Computed values

a 5-atom Au cluster on W(110), lowest form found, unreacted with the surface by RPBE (remark: the same calculation in r2SCAN+rVV10 missed its lab check; a larger cell may hold a lower, longer shape) -> single-atom removal energy, referenced to an isolated adatom on the surface -0.19 eV
free-standing (100) film of 6 cation layers cut from body-centred tetragonal (P42/mnm) GaN, indexed on a 5.5 × 5.5 × 3.2 Å cell, 2×1 cell, with 2 H2O taken up on each face per 35 Å² cell by one-shot HSE06 on r2SCAN+rVV10 orbitals and geometries (remark: not checked against measurements; sensitive to the arrangement of H; the k-mesh can miss a band edge) -> electron affinity (EA) based on the bulk conduction band edge, averaged over the top and bottom surfaces 2.02 eV
an isolated pair of neutral Mg and Au atoms, lowest electronic state found, relative to the separate atoms by scalar-relativistic CCSD(T) (remark: not checked against measurements) -> interaction potential at an internuclear distance of 1.2 Å 49.60 eV, interaction potential at an internuclear distance of 1.3 Å 31.88 eV, interaction potential at an internuclear distance of 1.4 Å 20.41 eV, interaction potential at an internuclear distance of 1.5 Å 12.89 eV, interaction potential at an internuclear distance of 1.6 Å 7.879 eV, interaction potential at an internuclear distance of 1.8 Å 2.239 eV
wurtzite AlN doped with 33.3% Gd on the cation sites, (0001) film at 0% biaxial strain, one quasi-random Al32Gd16N48 cell, uniform polarization reversal through the layered hexagonal structure by PBEsol -> c-axis spontaneous polarization, half the polarization change on switching 107.1 μC/cm2
Si2H6 adsorbed on fluorinated monoclinic HfO2(001), with 7.6 bridging F per nm², coverage 0.95 per nm², intact by r2SCAN+rVV10 (remark: one of several forms of this termination; the surface is metastable, as it has a lower form; some Bader basins are ill defined) -> net Bader charge of the adsorbate 0.07 e
polar orthorhombic (Pca21) HfO2 with Ti on 6.25% of the cation sites, (001) film at +1% biaxial strain, one quasi-random Hf30Ti2O64 cell by HSE06 on r2SCAN+rVV10 geometries (remark: not checked against measurements) -> theoretical bandgap energy (counting any defect levels) 4.66 eV
decomposition of surface-bound CH₂CH(CH₂)O to surface-bound CH₂CH(CH)O and hydrogen adatom on Rh(211) by harmonic transition-state theory on r2SCAN+rVV10//rev-vdW-DF2 (remark: the same calculation in rev-vdW-DF2 missed its lab check on barriers; the slab's lower magnetic state isn't used) -> base-10 logarithm of the forward reaction rate constant in s⁻¹ at 200 °C 11.9, base-10 logarithm of the forward reaction rate constant in s⁻¹ at 300 °C 12.1, base-10 logarithm of the forward reaction rate constant in s⁻¹ at 400 °C 12.2, common logarithm of the rate constant of the back reaction in s⁻¹ per site, at 300 °C and unit coverages 6.3
free pair of neutral selenium and zirconium atoms, lowest electronic state found, spin-unrestricted by scalar-relativistic r2SCAN -> expectation value of the total spin-squared operator S² at r = 0.3 Å 2.00, expectation value of the total spin-squared operator S² at r = 0.35 Å 2.00, expectation value of the total spin-squared operator S² at r = 0.4 Å 2.00, expectation value of the total spin-squared operator S² at r = 0.45 Å 2.00, expectation value of the total spin-squared operator S² at r = 0.5 Å 0.00, expectation value of the total spin-squared operator S² at r = 0.6 Å 0.00
amorphous SiO₂ surface bearing 4.1 OH groups per nm², reaction [C6H4N3]* + HfCl4 → Cl* + [C6H4N3]HfCl3 at a full inhibitor layer of benzotriazole (bound by benzotriazole + OH* → C6H4N3* + H2O; 2.1 per nm²), less one molecule per cell,, 1.45 nm² cell, gas at 10 Pa by transition-state theory on optB88-vdW//r2SCAN+rVV10 (remark: not checked against measurements; an unconfirmed saddle; one patch of a glass that a learned potential made; the reference layer relaxed to a lower form; the slab has a lower form; with estimated vibrations) -> base-10 logarithm of the unimolecular rate constant from the adsorbed state in s⁻¹ at 250 °C -2.6
reaction Ru(Me-amd)(CO)* → Ru(CO)* + Me-amd* on Ru(0001), Me-amd: N,N'-dimethylacetamidinate by harmonic transition-state theory on optB88-vdW//rev-vdW-DF2 (remark: the same calculation in rev-vdW-DF2 missed its lab check on barriers) -> base-10 logarithm of the forward reaction rate constant in s⁻¹ at 200 °C 8.0, base-10 logarithm of the forward reaction rate constant in s⁻¹ at 300 °C 8.9, base-10 logarithm of the forward reaction rate constant in s⁻¹ at 400 °C 9.5, common logarithm of the rate constant of the back reaction in s⁻¹ per site, at 300 °C and unit coverages 11.1
hydroxylated anatase TiO2(001), with 4.7 terminal OH per nm², after adsorbing 4.7 HF per nm², 1.28 nm² cell by r2SCAN+rVV10 (remark: a rebuilt layer, which a real surface needn't reach; from a provisional projection) -> ICOHP_avg,before of retained O–Ti back bonds for surface O that ends up bonded to 1 added H -6.41 eV, ⟨ICOHP⟩ of intact O–Ti backbonds, after modification, surface O with 1 added H -5.82 eV
free pair of neutral calcium and tellurium atoms, lowest electronic state found, head-on collision, by centre-of-mass energy by scalar-relativistic r2SCAN (remark: not checked against measurements) -> classical turning point at 1000 eV 0.606 Å, classical turning point at 3000 eV 0.4147 Å